rhombohedral WTiCSi (R3m, no. 160) (biaxially strained by +2.4% in the (0001) plane, cell otherwise fixed) was studied in MGGAC, where its DOS within ~0.2 eV of E_F equals 0.625 states/eV per atom and its mean Fermi velocity ⟨v_F⟩ equals 3.677 10⁵ m/s. monoclinic pentacopper silicide (C2/m, no. 12) (at the lattice parameters of Cu5Ge) was studied in WC, where its DOS within ~0.2 eV of E_F equals 0.296 states/eV per atom. Within r2SCAN meta-GGA, hexagonal zinc selenide (P63/mmc, no. 194) is found to have a DOS within ~0.2 eV of E_F of 0.077 states/eV per atom and an E − E(P63mc, form 1) of 331.0 meV per atom. Within GGA-PBEsol, tetragonal ditantalum boride (I4/mcm, no. 140) (+3% axial strain along [100] at fixed cross-section) is found to have a DOS within ~0.2 eV of E_F of 0.486 states/eV per atom, an energy difference ΔE with respect to the unstrained lattice of 18.48 meV per atom and a uniaxial stress (+ tensile, − compressive) of 14.23 GPa. Mn3N (P-6m2) was studied in PBEsol+SOC, where its DOS within ~0.2 eV of E_F equals 0.675 states/eV per atom. orthorhombic NiZrSi3 (Cmmm, no. 65) was studied in GGA-PBEsol, where its DOS within ~0.2 eV of E_F equals 0.203 states/eV per atom, its Voigt–Reuss–Hill shear modulus equals 96.94 GPa, its Hill Young's modulus E_H equals 241.6 GPa, its ν_VRH equals 0.246, its aggregate compressional wave velocity V_P equals 7.391 km/s and its S-wave velocity of the polycrystalline material equals 4.289 km/s. Within HSE06 hybrid DFT, tetragonal SnZnPb2Te4 (P4/mmm, no. 123) is found to have a DOS within ~0.2 eV of E_F of 0.065 states/eV per atom. Mo3Sb (Pm-3n) (+3% biaxial strain in the (001) plane, other dimensions held) was studied in r2SCAN meta-GGA, where its DOS within ~0.2 eV of E_F equals 0.707 states/eV per atom, its energy difference ΔE with respect to the unstrained lattice equals 46.12 meV per atom and its mean in-plane stress σ_∥ (positive = tensile) equals 14.05 GPa. B11 TiAg (P4/nmm) (-0.8% uniaxial strain along [110]) was studied in r2SCAN meta-GGA, where its DOS within ~0.2 eV of E_F equals 0.416 states/eV per atom, its energy difference ΔE with respect to the unstrained lattice equals 0.269 meV per atom and its uniaxial stress (+ tensile, − compressive) equals -0.597 GPa. Within r2SCAN+D3(BJ)-ATM, rhombohedral InRu4Nb3 (R-3m, no. 166) (biaxially strained by +1.5% in the (0001) plane, cell otherwise fixed) is found to have a DOS within ~0.2 eV of E_F of 1.076 states/eV per atom, an energy difference ΔE with respect to the unstrained lattice of 11.44 meV per atom and a mean in-plane stress σ_∥ (positive = tensile) of 7.185 GPa. rhombohedral Al2Ga2Co3 (R-3m, no. 166) was studied in DFT-LDA, where its DOS within ~0.2 eV of E_F equals 0.698 states/eV per atom. tetragonal Ru3V5 (P4/mmm, no. 123) (ε_biax = +1.5% in the (001) plane) was studied in HSE06 hybrid DFT, where its DOS within ~0.2 eV of E_F equals 0.704 states/eV per atom, its energy difference ΔE with respect to the unstrained lattice equals 9.825 meV per atom and its mean in-plane stress σ_∥ (positive = tensile) equals 7.987 GPa. Within r2SCAN meta-GGA, monoclinic InBa2SbP (P21/m, no. 11) (under an applied pressure of 0.5 GPa) is found to have a DOS within ~0.2 eV of E_F of 0.452 states/eV per atom. Within r2SCAN meta-GGA, L10 AuCu (P4/mmm) is found to have a DOS within ~0.2 eV of E_F of 0.287 states/eV per atom and a mean Fermi velocity ⟨v_F⟩ of 11.92 10⁵ m/s. tetragonal CuIr3Ti2Si4 (P-4m2, no. 115) was studied in LAK, where its DOS within ~0.2 eV of E_F equals 0.609 states/eV per atom. Within HSE06 hybrid DFT, orthorhombic Cr2W3Ta3 (Immm, no. 71) is found to have a DOS within ~0.2 eV of E_F of 0.425 states/eV per atom. orthorhombic Pt4Pd2Ge3 (Amm2, no. 38) was studied in r2SCAN meta-GGA, where its DOS within ~0.2 eV of E_F equals 0.220 states/eV per atom. tetragonal AlZnMg2 (P4mm, no. 99) was studied in GGA-PBEsol, where its DOS within ~0.2 eV of E_F equals 0.413 states/eV per atom, its mean Fermi velocity ⟨v_F⟩ equals 8.556 10⁵ m/s and its energy relative to the P63/mmc phase equals -23.48 meV per atom. Within optPBE-vdW, PtNb2Te6 (C2/m) (at 2 GPa) is found to have a DOS within ~0.2 eV of E_F of 0.272 states/eV per atom. orthorhombic ordered Hf2In0.5Ga0.5 (Cmmm, no. 65) (+1.2% uniaxial deformation along [010]) was studied in rSCAN, where its DOS within ~0.2 eV of E_F equals 0.360 states/eV per atom. Within WC, tetragonal Ti2Sc4N (I4/mmm, no. 139) is found to have a DOS within ~0.2 eV of E_F of 1.464 states/eV per atom, a spin polarization around the Fermi energy of 2.31 % and a largest single-site spin moment (m_max) of 1.609 μB. tetragonal Au4Nb (I4/mmm, no. 139) was studied in GGA-PBEsol, where its DOS within ~0.2 eV of E_F equals 0.484 states/eV per atom. tetragonal In3Cr4Hf (P4/mmm, no. 123) was studied in DFT-LDA, where its DOS within ~0.2 eV of E_F equals 0.727 states/eV per atom, its spin polarization around the Fermi energy equals -46.11 % and its largest single-site spin moment (m_max) equals 3.020 μB. Within HSE06 hybrid DFT, tetragonal TaPb2O4 (I4/mmm, no. 139) is found to have a DOS within ~0.2 eV of E_F of 0.357 states/eV per atom.